Simulation summary

Calculations on Sn-site Ga (next to 4 C) in Sn3C2Ge in P63mc (x_Ga = 16.7%) with r2SCAN+rVV10 yield a N(E) within ~0.4 eV of EF of 0.121 states/eV per atom. With DFT-PBEsol, we obtain for a neutral monovacancy in A7 Sb (supercell size: 32 atoms) a N(E) within ~0.4 eV of EF of 0.364 states/eV per atom.